formula & symmetry & theory & donor level depth EC − ED (hydrogenic model) [meV] & aB* of a hydrogen-like donor [Å] & static relative permittivity εr screening a point charge \\
\hline
garnet-type La3Sc2Ga3O12 & - & r2SCAN meta-GGA & 40.71 & 11.7 & 15.0 \\
Na4Mg3ZnH12 & P-1 & r2SCAN meta-GGA & 36.51 & 13.9 & 14.1 \\
chalcopyrite cadmium silicon arsenide & I-42d & r2SCAN meta-GGA & 5.6 & 93.4 & 13.8 \\
MgSc2SnO6 & R-3 & r2SCAN meta-GGA & 87.31 & 7.0 & 11.9 \\